r2SCAN predicts that La2PtO4 in I4/mmm has an EFG Vzz (La) of 3.02 ×10²¹ V/m², an asymmetry parameter η of the La EFG tensor of 0.00, a magnitude of the La quadrupole coupling constant of 15.1 MHz and a highest nuclear quadrupole resonance frequency of lanthanum of 3.23 MHz.
r²SCAN+U gives Hg2MoF5 in C2/m a ⟨q_Bader⟩(Hg) of 0.48 e, a ⟨q_Bader⟩(Mo) of 2.58 e and a ⟨q_Bader⟩(F) of -0.71 e.
r2SCAN predicts that AgPtF5 in C2/c has an energy above hull (E_hull) of 33 meV atom⁻¹, a cohesive energy of 3.27 eV atom⁻¹, a mass density of 6.25 g/cc and a formation energy per atom including spin-orbit coupling of -1.444 eV atom⁻¹.
r²SCAN+U predicts that LiNiIrF6 in P42nm has a cell volume per atom of 11.2 Å³/atom.
r²SCAN+U gives NaSrCrF6 in P21/c an E_form of -3.48 eV atom⁻¹.
r2SCAN gives La2AgZn4Ga3 in P-4m2 a shear modulus of 43.1 GPa, a Young's modulus E of 110 GPa, a ν of 0.27, a mass density of 7.17 g/cc, a bulk modulus of elasticity of 79.9 GPa and a universal anisotropy index A^U of 0.41.
r²SCAN+rVV10 gives Ba2MgAs2 in Cmc2_1 a shear modulus of 23.3 GPa, a Young's modulus E of 58.2 GPa, a ν of 0.25, a mass density of 4.62 g/cc, a bulk modulus of elasticity of 38.5 GPa and a universal anisotropy index A^U of 0.38.
r2SCAN gives Ti5CrMn4 in P4/mmm a cohesive energy of 4.06 eV atom⁻¹ and a mass density of 6.07 g/cc.
r2SCAN predicts that Cs2Nb3O5F7 in C2/c has a ⟨q_Bader⟩(Cs) of 0.95 e, a ⟨q_Bader⟩(Nb) of 2.98 e, a ⟨q_Bader⟩(O) of -1.14 e and a ⟨q_Bader⟩(F) of -0.73 e.
r2SCAN gives Cu3Au-type Pt3Sn an absorption cross section per particle volume (C_abs/V) for a small sphere immersed in water, 400 to 700 nm of 9.5 μm²/μm³ and an absorption cross section per particle volume (C_abs/V) for a small sphere immersed in water, 700 to 1350 nm of 1.9 μm²/μm³.
r²SCAN+rVV10 predicts that Ag3BiTe3 in R-3 has an effective mass of holes in the a–b plane of 0.54 mₑ and a hole effective mass along c of 0.49 mₑ.
r2SCAN predicts that Sc6Si2Te3Se in C2/m has a worst-axis resistivity scaling figure of merit ρ0 × λ of 38.7 ×10⁻¹⁶ Ω m².
r²SCAN+rVV10 gives PdRhTe4 in P2/m an ε″ (interband, 3 eV) of 10 and an ε″ (interband, 5 eV) of 3.6.
r²SCAN+rVV10 predicts that cinnabar-type HgSe has a ⟨q_Bader⟩(Hg) of 0.42 e and a ⟨q_Bader⟩(Se) of -0.42 e.
r2SCAN predicts that Ti2PdPt in Cmmm has a CIE 1976 lightness of 78, a CIE a* of 2, a CIE 1976 b* coordinate of 5 and a C*ab of 6.
r²SCAN+U predicts that TiMoF6 in C2/m has a ⟨q_Bader⟩(Ti) of 2.25 e, a ⟨q_Bader⟩(Mo) of 2.25 e and a ⟨q_Bader⟩(F) of -0.75 e.